compound & symmetry & functional & magnetization M [μ_B/atom] \\
\hline
TcClF3 & P-4c2, #116 & r²SCAN & 0.00 \\